Computed values

r2SCAN+rVV10 predicts that CuAsCl (R-3m, rhombohedral) has an electric field gradient (EFG) V_zz at copper nuclei of 3.89 ×10²¹ V/m², a quadrupole asymmetry parameter for copper of 0.00, a Cu quadrupolar coupling magnitude of 20.7 MHz, a frequency of the uppermost Cu NQR line of 10.3 MHz, an electric field gradient (EFG) V_zz at arsenic nuclei of -14.3 ×10²¹ V/m² and a quadrupole asymmetry parameter for arsenic of 0.00.
DFT (r2SCAN) gives intermetallic Ti3Rh2Cu (P4/mmm, tetragonal) an electric field gradient (EFG) V_zz at copper nuclei of 3.78 ×10²¹ V/m², a quadrupole asymmetry parameter for copper of 0.00, a Cu quadrupolar coupling magnitude of 20.1 MHz and a frequency of the uppermost Cu NQR line of 10.1 MHz.
r2SCAN+U gives Na5Mo2F13 (C2/m) an electric field gradient (EFG) V_zz at molybdenum nuclei of 9.07 ×10²¹ V/m², a quadrupole asymmetry parameter for molybdenum of 0.71, a Mo quadrupolar coupling magnitude of 4.82 MHz and a frequency of the uppermost Mo NQR line of 1.34 MHz.
DFT (r2SCAN) gives the calcium nickel ruthenium silicide Ca2NiRuSi2 (P-4m2, tetragonal) an electric field gradient (EFG) V_zz at calcium nuclei of 0.42 ×10²¹ V/m², a quadrupole asymmetry parameter for calcium of 0.54, a Ca quadrupolar coupling magnitude of 0.418 MHz, a frequency of the uppermost Ca NQR line of 0.087 MHz, an electric field gradient (EFG) V_zz at nickel nuclei of -1.41 ×10²¹ V/m² and a quadrupole asymmetry parameter for nickel of 0.00.
DFT (r2SCAN) predicts that UOTe (P4/nmm) has an electric field gradient (EFG) V_zz at oxygen nuclei of -0.09 ×10²¹ V/m², a quadrupole asymmetry parameter for oxygen of 0.00, an O quadrupolar coupling magnitude of 0.053 MHz, a frequency of the uppermost O NQR line of 0.016 MHz, an electric field gradient (EFG) V_zz at tellurium nuclei of -4.39 ×10²¹ V/m² and a quadrupole asymmetry parameter for tellurium of 0.00.
r2SCAN+U gives Ag2NiF4 (Pbam) an electric field gradient (EFG) V_zz at silver nuclei of -5.92 ×10²¹ V/m², a quadrupole asymmetry parameter for silver of 0.05, an electric field gradient (EFG) V_zz at nickel nuclei of -3.06 ×10²¹ V/m², a quadrupole asymmetry parameter for nickel of 0.17, a Ni quadrupolar coupling magnitude of 12.0 MHz and a frequency of the uppermost Ni NQR line of 6.02 MHz.
r2SCAN+rVV10 predicts that Cu2MnSnTe3S (Cm, monoclinic) has an electric field gradient (EFG) V_zz at copper nuclei of -1.76 ×10²¹ V/m², a quadrupole asymmetry parameter for copper of 0.18, a Cu quadrupolar coupling magnitude of 9.39 MHz, a frequency of the uppermost Cu NQR line of 4.72 MHz, an electric field gradient (EFG) V_zz at manganese nuclei of -2.92 ×10²¹ V/m² and a quadrupole asymmetry parameter for manganese of 0.06.
DFT (r2SCAN) predicts that intermetallic ZrCo2Ga3 (P6/mmm, hexagonal) has an electric field gradient (EFG) V_zz at zirconium nuclei of 9.83 ×10²¹ V/m², a quadrupole asymmetry parameter for zirconium of 0.10, a Zr quadrupolar coupling magnitude of 41.8 MHz, a frequency of the uppermost Zr NQR line of 12.5 MHz, an electric field gradient (EFG) V_zz at cobalt nuclei of 2.25 ×10²¹ V/m² and a quadrupole asymmetry parameter for cobalt of 0.24.
DFT (r2SCAN) predicts that intermetallic Nb2Rh9Ga (P4/mmm, tetragonal) has an electric field gradient (EFG) V_zz at gallium nuclei of 0.82 ×10²¹ V/m², a quadrupole asymmetry parameter for gallium of 0.00, a Ga quadrupolar coupling magnitude of 3.39 MHz and a frequency of the uppermost Ga NQR line of 1.69 MHz.
r2SCAN+rVV10 predicts that KScGeCl6 (P-31c, trigonal) has an electric field gradient (EFG) V_zz at chlorine nuclei of -6.26 ×10²¹ V/m², a quadrupole asymmetry parameter for chlorine of 0.53, a Cl quadrupolar coupling magnitude of 12.4 MHz and a frequency of the uppermost Cl NQR line of 6.47 MHz.
DFT (r2SCAN) gives Ir5PdAl6 (Cmmm) an electric field gradient (EFG) V_zz at palladium nuclei of 1.50 ×10²¹ V/m², a quadrupole asymmetry parameter for palladium of 0.16, a Pd quadrupolar coupling magnitude of 24.0 MHz and a frequency of the uppermost Pd NQR line of 7.16 MHz.
DFT (r2SCAN) gives the cesium rubidium iridium oxide Cs2RbIrO6 (Fm-3m, cubic) an electric field gradient (EFG) V_zz at cesium nuclei of 0.00 ×10²¹ V/m², an electric field gradient (EFG) V_zz at rubidium nuclei of 0.00 ×10²¹ V/m², an electric field gradient (EFG) V_zz at iridium nuclei of 0.00 ×10²¹ V/m², an electric field gradient (EFG) V_zz at oxygen nuclei of 3.13 ×10²¹ V/m², a quadrupole asymmetry parameter for oxygen of 0.00 and an O quadrupolar coupling magnitude of 1.94 MHz.